molybdenum diphosphide (MoP2) (Cmc2_1, no. 36), -1% biaxial strain in the (100) plane
functional: r²SCAN
longest Mo–X distance (X = first-shell neighbor): 2.490 angstrom
strain perpendicular to the (100) plane: 0.625 %

ScZrCu4Ga2 (P-6m2)
functional: r²SCAN
electronic density of states near the Fermi level (within about 0.2 eV): 0.400 states/eV per atom

In4NP2Sb (P3m1, no. 156)
functional: r²SCAN
frequency of the lowest Γ-point optical mode (negative values denote imaginary frequencies): 31.36 cm-1

AlGa3S2Te4 (P1, no. 1)
functional: GGA-PBEsol
bulk elastic modulus: 26 GPa

AgHS (Aem2, no. 39), +1.5% biaxial strain in the (100) plane
functional: r2SCAN+D3(BJ)
average volume per atom: 18.1 Å3/atom

NaCl-type sodium bromide
functional: LDA+SOC
electron band mass: 0.30 m_e

Pb4GeSn3 (P-43m, no. 215)
functional: TM
formation enthalpy: 0.30 eV/atom

V3Cu4 (P6/mmm, no. 191)
functional: r²SCAN
electronic density of states near the Fermi level (within about 0.2 eV): 0.647 states/eV per atom

MnBeZn2O4 (I-42m), on the lattice of MgBeZn2O4
functional: r2SCAN+rVV10
largest local spin magnetic moment μ_spin: 4.129 Bohr magnetons

MgAg2SiTe4 (I-42m, no. 121), -1% biaxial strain in the (100) plane
functional: HSE
c: 12.57 angstrom
volumetric mass density: 5.181 g/cm3
mean nearest-neighbour distance: 2.628 angstrom
minimum first-shell coordination distance d_min of Ag: 2.777 angstrom
longest Ag–X distance (X = first-shell neighbor): 2.780 angstrom
strain perpendicular to the (100) plane: 1.284 %

Ni2Au (I4/mmm)
functional: PET-OMat-S (machine-learned potential)
average volume per atom: 13.2 Å3/atom

2H-tungsten(IV) selenide
functional: rVV10
frequency of the lowest Γ-point optical mode (negative values denote imaginary frequencies): 20.59 cm-1

L12 PtNi3
functional: PET-OMat-S (machine-learned potential)
average volume per atom: 12.1 Å3/atom

Ti2MoAl5 (Pmmm, no. 47)
functional: HSE
Debye temperature derived from elastic moduli: 562.2 K

HfTaRh2 (P-1, no. 2)
functional: r²SCAN
S-wave velocity of the polycrystalline material: 1.916 km s⁻¹
Debye temperature derived from elastic moduli: 251.5 K

Ta6MoW3 (Amm2, no. 38)
functional: HSE
frequency of the lowest Γ-point optical mode (negative values denote imaginary frequencies): 63.59 cm-1